Computed values

formula & symmetry & functional & spin moment per Ir atom [Bohr magnetons] & measured \\
\hline
Na2IrO3 & C2/m & hybrid DFT (HSE06) & 0.49 & ordered moment 0.22 μB (for Ir, zigzag order, neutron diffraction) \\
calcium iridate & Cmcm & rev-vdW-DF2 & 0.28 & - \\